Computed values

Calculations on Zn substituting for Pt (next to 4 Ag and 8 Pt) in ZrPt6Ag (P4/mmm) (8.33% Zn) with r2SCAN+SOC yield a D(E) averaged from about 0.4 eV below to about 0.4 eV above E_F of 0.619 states/eV per atom.
With PET-OMat-S (machine-learned potential), we obtain for the (100) surface of CoNiSi2 (P21) (4.4 Å film) a γ_surf of 1.27 J m-2.
Calculations on the (010) facet of Sc₅AlN₆ (scandium aluminum nitride) (Cmmm) (slab thickness = 6.6 Å) with DFT-r2SCAN yield a γ_surf of 1.22 J m-2.
With r2SCAN+rVV10, we obtain for the Hf-Ti-Ni compound HfTiNi₂ (P2₁/m) a V/N of 14.6 Å³ per atom.
Calculations on Ti₂Pt₂AlSb (titanium platinum aluminum antimonide) (I4̄2d) with DFT-r2SCAN yield a V/N of 18.8 Å³ per atom.
With DFT-HSE06, we obtain for the (112̄0) KNaGe₂As₂ surface (P3m1) (slab thickness = 3.8 Å) a γ_surf of 0.37 J m-2.
Calculations on FePdPt3 (P-1) with EAM (force field) yield a B_0 of 270 GPa.
With DFT (LDA), we obtain for the (010) monoclinic ruthenium tetraphosphide surface (slab thickness = 11.6 Å) a conduction band minimum below the vacuum level of 5.19 eV.
With DFT-PBEsol, we obtain for the (101̄0) facet of Y-Fe-Co compound Y₂FeCo₃ (P6₃/mmc) (slab thickness = 8.8 Å) a magnetic moment of 0.85 μB per atom.
With PBEsol+DMFT, we obtain for MnHg7S8 (Fmm2) (close pair) a largest paramagnetic-state d-shell local moment at long times of 4.762 μB and a maximum short-time (τ = 0) d-shell moment of 4.787 μB.
With DFT-r2SCAN, we obtain for the (112̄0) facet of LuCuZnAs₂ (lutetium copper zinc arsenide) (P3m1) (slab thickness = 6.0 Å) a γ_surf of 1.00 J m-2.
With r2SCAN+SOC, we obtain for the neutral platinum vacancy (VPt) (site 4 of 5) in Nb-Pt-Al compound NbPt₁₂Al₃ (P4/mmm) (32-atom cell, μ_i = μ_i(pure element)) (remark: doubtful: it includes the strain energy of another functional's geometry) a defect formation enthalpy ΔH_f of 1.61 eV.